Simulation summary

## Cd2RuC6N6 in P-31m, Hg_Cd, 1 of 6 replaced
PBEsol results
calculated max. energy gap near EF: 2.317 eV
calculated electronic gap between occupied and empty levels: 2.317 eV

## BiLa4As2Se in P2/m, v_As^{0} (site 1 of 2), cell size N_atoms = 32
vdW-DF-cx results
density of states within about 0.4 eV of the Fermi energy: 0.448 states/eV per atom

## La2IrAgZn in P-1, neutral Zn-on-La antisite (3-fold site), 30-atom cell, from the pure elements
HSE06 results
remark: doubtful: it includes the strain energy of another functional's geometry
formation energy E_f: 1.29 eV

## TaCo2 in Fd-3m, Mn substituting for Ta, 12.5% Mn
PBEsol results
density of states within about 0.4 eV of the Fermi energy: 1.397 states/eV per atom
spin polarization near EF: -15.07 %
cell spin magnetic moment: 9.706 Bohr magnetons
largest atomic spin magnetic moment: 2.960 Bohr magnetons